DFT results

Calculations on a neutral S-on-Sn antisite in ZrSnS3Se (P3m1) (24-atom cell) with rev-vdW-DF2 yield a theoretical largest energy gap near the Fermi level of 0.311 eV and a theoretical gap between the highest occupied and lowest unoccupied levels of 0.311 eV.
With LDA, we obtain for NbMo3Se8 (P-6m2) a density of states within about 0.4 eV of the Fermi energy of 0.222 states/eV per atom.
With PBE+D3(BJ), we obtain for a neutral As vacancy (next to 1 Ga and 3 In) in ordered In0.5Ga0.5As0.5Sb0.5 (No. 156) (32-atom cell) (remark: doubtful: the moment doesn't fit the electron count, so bands are partly filled on this k-mesh) a net spin magnetisation per cell of 0.554 μB and a largest on-site spin moment of 0.103 μB.
Calculations on Pd2TeSe3 (P21) with PET-OMat-S (machine-learned potential) yield a G_VRH of 16.54 GPa, a Hill Young's modulus E_H of 46.15 GPa, a ν (Hill average) of 0.395, an isotropic aggregate V_P of 3.605 km s⁻¹, a transverse acoustic velocity v_T in polycrystalline form of 1.502 km s⁻¹ and an elastic Debye temperature θ_D of 181.1 K.
Calculations on ordered Sn0.5Ge0.5S2 (No. 10) with PBE+D3(BJ) (remark: doubtful) yield a CBM effective mass of 0.51 m₀.
Calculations on Cd on the Bi site in a sheet of BiSbSe4Sn (1 in 4) with PBEsol yield a substitution energy of 0.33 eV.
Calculations on Hf on the Nb site in NbNiSi (No. 216) (1 in 8) with PBE yield a substitution energy of -1.31 eV.
Calculations on B4 magnesium selenide(11-20) (8.4 Å film) with optB88-vdW (remark: doubtful: it includes the strain energy of another functional's geometry) yield a surface energy per unit area of 0.60 J/m².
Calculations on δ-titanium mononitride(001) (10.5 Å film) with r2SCAN yield a density of states within about 0.2 eV of the Fermi energy of 0.400 states/eV per atom.
With rev-vdW-DF2, we obtain for Sb on the Ge site (site 2 of 4) in ordered Ge0.4Si0.6 (No. 44) (1 in 12) (remark: doubtful: it includes the strain energy of another functional's geometry) a substitution energy of 1.08 eV.
With MACE-MPA-0 (machine-learned potential), we obtain for HfGe3Si4O16 (P1) a G_VRH of 19.86 GPa, a Hill Young's modulus E_H of 47.84 GPa, a highest zone-center phonon frequency of the computed cell of 1118 cm-1, a ν (Hill average) of 0.204, an isotropic aggregate V_P of 4.185 km s⁻¹ and a transverse acoustic velocity v_T in polycrystalline form of 2.551 km s⁻¹.
With HSE06, we obtain for AgClInP (No. 8) (under +4.5% of biaxial strain in the (10-10) plane (on the ordered crystal's own axes)) a theoretical largest energy gap near the Fermi level of 1.469 eV and a theoretical gap between the highest occupied and lowest unoccupied levels of 1.469 eV.
Calculations on sodium sulphate-V(010) (11.9 Å film) with HSE06@PBE yield a theoretical band gap of 6.37 eV.
Calculations on a free-standing 2D crystal of ordered In0.5Ga0.5S0.5Se0.5 (No. 160) (2 layers) with PBE+D3(BJ) yield a mean nearest-neighbor separation of 2.513 Å, a thickness t measured between outermost atomic centres of 13.07 Å and an average interlayer distance d of 8.030 Å.
With PBE, we obtain for a free-standing 2D crystal of BrCoS (No. 59) (1 layer) a work function of 5.83 eV.
With LDA, we obtain for the (100) surface of Y4SeSTe4 (Imm2) (4.4 Å film) a mean nearest-neighbor separation of 2.818 Å, a distance between the top and bottom atomic planes of the slab of 3.643 Å and a shortest interatomic contact of 2.537 Å.